Calculated properties

## reaction Rh(acac)(cod)* → Rh(CH3C(O)CHC(CH2)O)(cod)* + H* on Rh(211) precovered with 1.1 acac per nm², 1.78 nm² cell, acac: acetylacetonate, cod: 1,5-cyclooctadiene
r2SCAN+rVV10//rev-vdW-DF2 results
remark: the same calculation in rev-vdW-DF2 missed its lab check on clean surfaces' barriers; the slab's lower magnetic state isn't used
E_a from the adsorbed reactant: 0.37 eV
transition-state level on the energy profile, with the gas-phase reactant as zero: -3.83 eV

## CHCHC* → CHC* + CH* on Ir(100)
rev-vdW-DF2 results
remark: this method missed its lab check
E_a from the adsorbed reactant: 1.01 eV